According to LDA, the CrB-type nickel monoboride (001) surface (slab thickness = 7.4 Å) has a density of states within about 0.2 eV of the Fermi energy of 0.324 states/eV per atom. At the r2SCAN level, the (010) surface of IrPt intermetallic (space group Pmmn) (slab thickness = 9.6 Å) shows a density of states within about 0.2 eV of the Fermi energy of 1.424 states/eV per atom.